Compound, Symmetry, System, Functional, Remark, Result
Mg3RhAg2, P4/mmm, "(110)-oriented surface, 11.2-Å-thick slab", DFT (r2SCAN), -, average nearest-neighbour interatomic distance 2.736 angstrom; film thickness (nucleus to nucleus) 9.062 angstrom; minimum nearest-neighbour distance 2.595 angstrom
Pt3Cu4, I4/mmm, "(101)-oriented surface, 8.2-Å-thick slab", DFT (r2SCAN), -, average nearest-neighbour interatomic distance 2.486 angstrom; film thickness (nucleus to nucleus) 7.774 angstrom; minimum nearest-neighbour distance 2.379 angstrom
W3GeSi5, I4mm, "(110)-oriented surface, 6.8-Å-thick slab", DFT (r2SCAN), -, average nearest-neighbour interatomic distance 2.514 angstrom; film thickness (nucleus to nucleus) 5.023 angstrom; minimum nearest-neighbour distance 2.456 angstrom
ScPtNiGa, P63mc, "(10-10)-oriented surface, 14.4-Å-thick slab", DFT (r2SCAN), -, average nearest-neighbour interatomic distance 2.528 angstrom; film thickness (nucleus to nucleus) 13.05 angstrom; minimum nearest-neighbour distance 2.385 angstrom
Ti6RuFe, I4/mmm, "(100) surface, 8.5 Å film", DFT (r2SCAN), -, average nearest-neighbour interatomic distance 2.549 angstrom; film thickness (nucleus to nucleus) 6.356 angstrom; minimum nearest-neighbour distance 2.437 angstrom
SrBiO2Cl, P21/m, "(010)-oriented surface, 4.2-Å-thick slab", hybrid DFT (HSE06), -, average nearest-neighbour interatomic distance 2.289 angstrom; film thickness (nucleus to nucleus) 2.352 angstrom; minimum nearest-neighbour distance 2.025 angstrom
SrRhBi, P21/m, "(010)-oriented surface, 11.3-Å-thick slab", DFT (r2SCAN), -, average nearest-neighbour interatomic distance 2.775 angstrom; film thickness (nucleus to nucleus) 9.153 angstrom; minimum nearest-neighbour distance 2.642 angstrom
Sc5Cu4Al, -, "slab cut parallel to the (101) plane, ~13 Å thick ({510} of the parent cubic lattice), outermost Cu replaced by Ag", DFT-PBEsol, -, average nearest-neighbour interatomic distance 2.734 angstrom; distance between the outermost atomic planes 12.11 angstrom; distance from a substituent to the closest unsubstituted atom of the slab 2.797 angstrom
ScAl2Si2, P-3m1, "(0001)-oriented surface, 18.5-Å-thick slab", DFT (r2SCAN), -, average nearest-neighbour interatomic distance 2.524 angstrom; film thickness (nucleus to nucleus) 16.79 angstrom; minimum nearest-neighbour distance 2.405 angstrom
ScNbB3, Cmcm, "(001) surface, 9.3 Å film", DFT (r2SCAN), -, average nearest-neighbour interatomic distance 2.028 angstrom; film thickness (nucleus to nucleus) 8.148 angstrom; minimum nearest-neighbour distance 1.715 angstrom
IrCoCuAl, -, "slab cut parallel to the (110) plane, approximately 8 Å thick, with Ga on the outermost Al sites", DFT-PBEsol, -, average nearest-neighbour interatomic distance 2.501 angstrom; distance between the outermost atomic planes 6.668 angstrom; distance from a substituent to the closest unsubstituted atom of the slab 2.538 angstrom
Y8IrZn2, C2/m, "(110) surface, 4.8 Å film", DFT (r2SCAN), -, average nearest-neighbour interatomic distance 2.705 angstrom; film thickness (nucleus to nucleus) 3.756 angstrom; minimum nearest-neighbour distance 2.434 angstrom
MgPtIn, -, "slab cut parallel to the (100) plane, approximately 14 Å thick, with Ga on the outermost In sites", DFT-PBEsol, -, average nearest-neighbour interatomic distance 2.681 angstrom; distance between the outermost atomic planes 12.09 angstrom; distance from a substituent to the closest unsubstituted atom of the slab 2.508 angstrom
CsCl-type ZrCo, -, "(110)-oriented surface, 6.7-Å-thick slab", DFT (r2SCAN), not the ground state, average nearest-neighbour interatomic distance 2.689 angstrom; film thickness (nucleus to nucleus) 4.599 angstrom; minimum nearest-neighbour distance 2.592 angstrom
Zr4Sb2AsP, P-3m1, "(11-20)-oriented surface, 9.6-Å-thick slab", DFT-PBEsol, -, average nearest-neighbour interatomic distance 2.627 angstrom; film thickness (nucleus to nucleus) 8.124 angstrom; minimum nearest-neighbour distance 2.469 angstrom
Ta5Mo2, -, "slab cut parallel to the (001) plane, ~14 Å thick ({310} of the parent cubic lattice), outermost Ta replaced by Hf", DFT-PBEsol, -, average nearest-neighbour interatomic distance 2.718 angstrom; distance between the outermost atomic planes 13.27 angstrom; distance from a substituent to the closest unsubstituted atom of the slab 2.690 angstrom
Co2Ni3Al2, C2/m, "(100)-oriented surface, 7.5-Å-thick slab", DFT-PBEsol, -, average nearest-neighbour interatomic distance 2.363 angstrom; film thickness (nucleus to nucleus) 6.609 angstrom; minimum nearest-neighbour distance 2.268 angstrom
MoNiB2, P21/m, "(010)-oriented surface, 9.1-Å-thick slab", DFT (r2SCAN), -, average nearest-neighbour interatomic distance 1.950 angstrom; film thickness (nucleus to nucleus) 7.739 angstrom; minimum nearest-neighbour distance 1.699 angstrom
SnSe, I4/m, "(100)-oriented surface, 11.4-Å-thick slab", hybrid DFT (HSE06), -, average nearest-neighbour interatomic distance 2.707 angstrom; film thickness (nucleus to nucleus) 8.962 angstrom; minimum nearest-neighbour distance 2.700 angstrom
rutile VO2, P42/mnm, "(101)-oriented surface, 7.2-Å-thick slab", DFT (r2SCAN), -, average nearest-neighbour interatomic distance 1.754 angstrom; film thickness (nucleus to nucleus) 6.255 angstrom; minimum nearest-neighbour distance 1.668 angstrom
BaAu3Ge, I4mm, "(100)-oriented surface, 11.9-Å-thick slab", DFT (r2SCAN), -, average nearest-neighbour interatomic distance 2.709 angstrom; film thickness (nucleus to nucleus) 9.883 angstrom; minimum nearest-neighbour distance 2.509 angstrom
Cs2BaI4, C2/m, "(010)-oriented surface, 7.6-Å-thick slab", DFT (r2SCAN), -, average nearest-neighbour interatomic distance 3.495 angstrom; film thickness (nucleus to nucleus) 5.845 angstrom; minimum nearest-neighbour distance 3.313 angstrom
TbRh2B2C, I4/mmm, "(100)-oriented surface, 3.8-Å-thick slab", DFT-PBEsol, -, average nearest-neighbour interatomic distance 1.832 angstrom; film thickness (nucleus to nucleus) 1.914 angstrom; minimum nearest-neighbour distance 1.480 angstrom
FeIr2Pt, I-4m2, "(100)-oriented surface, 5.7-Å-thick slab", DFT-PBEsol, -, average nearest-neighbour interatomic distance 2.610 angstrom; film thickness (nucleus to nucleus) 3.730 angstrom; minimum nearest-neighbour distance 2.577 angstrom